Relaxed structures from a DFT study of these cases:
- Rh in place of one Ti atom 1.3 Å below the Al-terminated Al3Ti(110) surface
- Rh in place of one Ti atom 4.0 Å below the Al-terminated Al3Ti(110) surface

They can include metastable forms, forms that only their symmetry keeps from distorting, and reference structures, such as a clean host or a free molecule. Many lattices were held, and may come from another functional. Learned potentials proposed many of the starting structures, and made any amorphous part.

A slab (42 Al, 1 Rh and 11 Ti atoms), relaxed in rev-vdW-DF2 with the first 18 atoms held:
54
Lattice="9.1961 0 0 -4.0263 7.6053 0 0 0 24.3" pbc="T T F"
Al 4.598 0 5.5
Al 6.992 1.268 5.5
Al 0.191 2.535 5.5
Al 2.585 3.803 5.5
Al 4.979 5.07 5.5
Al -1.823 6.338 5.5
Ti 0 0 6.854
Al 2.394 1.268 6.854
Ti 4.789 2.535 6.854
Al -2.013 3.803 6.854
Ti 0.381 5.07 6.854
Al 2.776 6.338 6.854
Al 4.598 0 8.209
Al 6.992 1.268 8.209
Al 0.191 2.535 8.209
Al 2.585 3.803 8.209
Al 4.979 5.07 8.209
Al -1.823 6.338 8.209
Al 0.002 0 9.565
Ti 2.398 1.27 9.63
Al 4.789 2.535 9.574
Ti 7.179 3.801 9.63
Al 0.38 5.069 9.565
Ti 2.776 6.338 9.629
Al 6.995 1.262 10.94
Al 0.191 2.535 10.925
Al 2.583 3.808 10.94
Al 4.977 5.075 10.94
Al -1.822 6.337 10.924
Al 0.575 7.6 10.939
Ti 0.017 0.009 12.267
Al 2.398 1.268 12.311
Ti 4.789 2.535 12.29
Al 7.181 3.8 12.312
Ti 0.365 5.061 12.267
Al 2.776 6.337 12.301
Al 4.587 0.014 13.638
Al 6.988 1.285 13.639
Al 0.191 2.535 13.634
Al 2.59 3.785 13.639
Al 4.992 5.056 13.639
Al -1.822 6.338 13.634
Rh 2.777 6.337 14.801
Ti 2.378 1.259 15.023
Ti -1.997 3.811 15.024
Al 0.423 5.094 15.13
Al 5.127 7.584 15.132
Al 4.789 2.536 15.174
Al 4.604 0.057 16.344
Al 6.943 1.293 16.346
Al 0.19 2.536 16.273
Al 2.634 3.775 16.344
Al 4.97 5.015 16.344
Al -1.823 6.339 16.273

A slab (42 Al, 1 Rh and 11 Ti atoms), relaxed in rev-vdW-DF2 with the first 18 atoms held:
54
Lattice="9.1961 0 0 -4.0263 7.6053 0 0 0 24.3" pbc="T T F"
Al 4.598 0 5.5
Al 6.992 1.268 5.5
Al 0.191 2.535 5.5
Al 2.585 3.803 5.5
Al 4.979 5.07 5.5
Al -1.823 6.338 5.5
Ti 0 0 6.854
Al 2.394 1.268 6.854
Ti 4.789 2.535 6.854
Al -2.013 3.803 6.854
Ti 0.381 5.07 6.854
Al 2.776 6.338 6.854
Al 4.598 0 8.209
Al 6.992 1.268 8.209
Al 0.191 2.535 8.209
Al 2.585 3.803 8.209
Al 4.979 5.07 8.209
Al -1.823 6.338 8.209
Al 0.002 0.001 9.562
Ti 2.38 1.26 9.617
Al 4.789 2.535 9.602
Ti -1.999 3.81 9.617
Al 0.379 5.069 9.562
Ti 2.775 6.338 9.644
Al 7.004 1.261 10.916
Al 0.191 2.535 10.942
Al 2.574 3.809 10.916
Al 4.98 5.083 10.916
Al -1.822 6.338 10.943
Al 0.571 7.593 10.916
Rh 4.792 2.538 12.216
Ti 0.003 0.002 12.268
Al 2.444 1.294 12.324
Al 7.136 3.778 12.324
Ti 0.378 5.069 12.268
Al 2.775 6.338 12.305
Al 7.004 1.261 13.646
Al 0.189 2.535 13.629
Al 2.571 3.809 13.646
Al 4.98 5.085 13.646
Al -1.824 6.337 13.629
Al 0.569 7.591 13.646
Ti 2.773 6.337 14.986
Ti 2.363 1.252 15.062
Al 4.786 2.535 15.105
Ti -1.987 3.817 15.061
Al 0.393 5.077 15.177
Al 5.153 7.597 15.177
Al 4.596 0.026 16.278
Al 6.967 1.282 16.278
Al 0.188 2.535 16.285
Al 2.605 3.787 16.279
Al 4.976 5.043 16.278
Al -1.825 6.337 16.285
